formula  functional  remark  activation energy (E_a) relative to the adsorbed reactant state [eV]
SiClN(CH3)2* → N(CH3)2* + SiCl* step on ruthenium/silicon-terminated CsCl-type RuSi(110)  r2SCAN+rVV10//rev-vdW-DF2  the same calculation in rev-vdW-DF2 missed its lab check  1.11
the reaction CH2CHCH2* → CH2CHCH* + H* on Ir(211)  r2SCAN+rVV10//rev-vdW-DF2  the same calculation in rev-vdW-DF2 missed its lab check  0.55
Al(CH3O)I(ads) → Al(CH3O)(ads) + I(ads) on Al-terminated Al3Ta(110)  rev-vdW-DF2  this method missed its lab check; the surface itself rearranges  0.77
CHNH(ads) → HCN(ads) + H(ads) on Al-terminated RuAl(100)  r2SCAN+rVV10//rev-vdW-DF2  the same calculation in rev-vdW-DF2 missed its lab check; a much lower path may exist  1.79